DFT results

According to HISS, the Si-O• defect near the SiO2/Si(001) interface in interface model 2 (3.8 Å into the a-SiO2 from interface 2) (remark: one site in one model; shallow levels aren't counted; its depth differs with its charge) has a defect charge stable across the Si bandgap of -1 e. At the hybrid DFT (HSE06) level, near-interface V_O in a HfO2/SiO2/Si(001) heterostructure (Si(001)/a-SiO2, lower interface (#4), 2.2 Å into the SiO2, bonded to 2 Si) (remark: one site in one model; shallow levels aren't counted) shows a defect charge stable across the Si bandgap of 0.00 e. At the HISS level, interstitial H near the Si(001)/HfO2 interface (0.6 Å into the Si from interface 1, the upper (001) face of Si against HfO2, bonded to 1 O at charge +1, bonded to 1 Hf + 1 Si at charge -1) (remark: one site in one model; shallow levels aren't counted; its depth differs with its charge) shows a defect charge stable across the Si bandgap of 1 e. According to DFT (r2SCAN), a Si dangling bond (backed by two N and one O) with added Cl near the interface of Si4O5N2 on Si(001) (4.1 Å into the a-Si4O5N2 from interface 1) (remark: one site in one model; shallow levels aren't counted; a lower structure may be missing) has a defect charge stable across the Si bandgap of 0.00 e.